Calculated properties

crystal & space group & case & theory & remark & result \\
\hline
Ti2NbVO8 & Cm & -2% biaxial strain in the (001) plane & PBEsol & - & largest spin moment on one atom 1.279 μB; energy relative to the unstrained cell 10.89 meV/atom; mean in-plane stress, positive in tension -6.881 GPa \\
PbSnTe2 & R-3m & - & PBEsol & - & calculated smallest direct gap 0.226 eV \\
HgH$_2$ & P4$_2$/mnm & - & LDA & - & shear modulus (Hill average) 9.17 GPa; Young's modulus (Hill average) 24.35 GPa; elastic constant C11 27.23 GPa; elastic constant C12 22.53 GPa; elastic constant C13 18.15 GPa \\
Pb$_4$CCl$_4$ & I4/mmm & with the lattice vectors of Cd$_4$CCl$_4$ & PBEsol & doubtful & density of states within about 0.2 eV of the Fermi level 0.298 states/eV per atom \\
NiCrO$_4$ & Cmcm & - & PBE & - & largest spin moment on one atom 1.505 μB \\
GdGaAl2O6 & Cm & - & HSE06+D3(BJ) & - & largest spin moment on one atom 6.774 μB \\
Cs$_2$HgO$_2$ & I4/mmm & (001) biaxial strain, ε = +2% & PBE0@PBE & - & calculated band gap 4.3 eV \\
LuAuAl & F$\bar{4}$3m & - & PBE & without LO-TO splitting & highest zone-center phonon frequency 194 cm⁻¹ \\
NdLaSe$_6$ & - & 2D sheet & HSE06 & doubtful: this k-mesh is coarse for a metal & work function 5.5 eV \\
WReS$_4$ & Cm & - & r2SCAN+D3(BJ) & - & lattice constant a 12.44 Å; lattice constant b 3.163 Å; lattice constant c 5.501 Å; density 7.734 g/cm³; mean distance to the nearest neighbour 2.385 Å; β of the conventional cell 98.57 ° \\
Mg$_2$SnSiN$_4$ & Ama2 & - & SCAN & doubtful: it includes the strain energy of another functional's geometry & energy relative to the I-4 order 65.62 meV/atom \\
VNbO$_4$ & I$\bar{4}$m2 & (100) biaxial strain, ε = -0.5% & MACE-MPA-0 (machine-learned potential) & - & volume 13 Å³ per atom \\
Zr$_2$TiSiO$_8$ & I$\bar{4}$m2 & (001) biaxial strain, ε = -1% & PBE & - & calculated smallest direct gap 3.501 eV \\
K$_2$Zn$_6$O$_7$ & P4$_2$/mnm & under biaxial strain of -2.4% in the (001) plane, other dimensions fixed & r2SCAN & - & mean distance to the nearest neighbour 2.017 Å; shortest distance from Zn to its first shell of neighbours 1.853 Å; longest distance from Zn to its first shell of neighbours 1.993 Å \\
Mo2CrVN4 & P-3m1 & - & SevenNet-0 (machine-learned potential) & - & volume 9 Å³ per atom \\
SnGe$_2$SiO$_8$ & P3 & - & HSE06@PBE & - & calculated smallest direct gap 4.859 eV \\
GaAlN$_2$ & P3m1 & - & r2SCAN & - & mean electron effective mass 0.27 electron masses \\
BaAl$_2$ & P4/nmm & - & PBE & without LO-TO splitting & highest zone-center phonon frequency 279 cm⁻¹ \\
Hf$_2$ZrTi$_3$H$_6$ & Pm & +1.2% axial strain in the [001] direction & PBE & - & volume 11 Å³ per atom \\
PrTl$_3$ & Pm$\bar{3}$m & - & PBE & not the ground state & net magnetic moment 0.6 μB per atom \\
SnSe$_2$ & - & 2D sheet, biaxial strain ε$_∥$ = +6% & optB88-vdW & - & calculated smallest direct gap 1.016 eV \\
Ge$_5$Si & P3m1 & under an applied pressure of 1.5 GPa & GFN1-xTB (tight binding) & - & volume 23 Å³ per atom \\
HfSn3O8 & P2/m & - & SCAN & doubtful: it includes the strain energy of another functional's geometry & formation energy -2.4 eV per atom \\
Cu$_3$In & P$\bar{3}$m1 & - & PBEsol & - & mean Fermi velocity 8.854 10⁵ m/s \\